HSE06@PBE run on BiSeCl(010) in Pnma, No. 62, 4.2-Å-thick slab finished: conduction band minimum below the vacuum level = 3.24 eV
PW91 run on ordered Cd0.5Hg0.5S(11-20) in P3m1, No. 156, 6.2-Å-thick slab finished: calculated bandgap energy = 1.78 eV
DFT-PBE run on alpha-V2O5(010) in Pmmn, No. 59, 17.3-Å-thick slab finished: conduction band minimum below the vacuum level = 5.59 eV [measured: V2O5 (Pmmn): electron affinity = 6.46 eV]
SCAN run on ordered Sn0.5Ge0.25Si0.25 in R3m, No. 160, neutral Ge-site vacancy, simulation box of 28 atoms finished: mean density of states in a window of roughly ±0.4 eV centred on EF = 0.263 states/eV per atom
r2SCAN+rVV10 run on Ge3C(10-10) in P6_3mc, No. 186, 15.6-Å-thick slab (remark: doubtful: it includes the strain energy of another functional's geometry) finished: γ_surf = 0.53 J/m²
hybrid DFT (HSE06) run on B6P(0001) in R-3m, No. 166, 7.9-Å-thick slab finished: calculated bandgap energy = 2.24 eV [measured: bulk B6P (rhombohedral, R-3m): band gap = 3.4 eV (298 K, indirect)]
WC run on WMo in P4/mmm, (110) surface, 9.0 Å film finished: WF = 4.58 eV
DFT-PBEsol run on KLiTa2O6 in R3, No. 146, neutral Li-on-Ta antisite (site 2 of 2), simulation box of 30 atoms (remark: doubtful) finished: total magnetic moment per cell = 4 Bohr magnetons, maximum site-projected spin moment = 0.825 Bohr magnetons